Computed values

Calculations on tetragonal HfO2 with revPBE yield an energy of formation of -3.23 eV/atom. Experiment gives HfO2 (phase not stated) a formation enthalpy of -1113.5 kJ/mol (298 K).